* CuPt5P (space group No. 123), under uniaxial strain of -1.2% in the [100] direction: PET-MAD-S 1.6 (machine-learned potential) volume 14.8 Å3/atom
* NiCo2Zr2 (space group No. 71), under biaxial strain of -0.8% in the (001) plane: TM theoretical bandgap energy 0.00 eV
* SnHgPb3S5 (space group No. 160): PBEsol theoretical bandgap energy 0.22 eV
* Rb4ZnCdSiSn (space group No. 8): r²SCAN hole effective mass (harmonic mean over directions) 1.144 m₀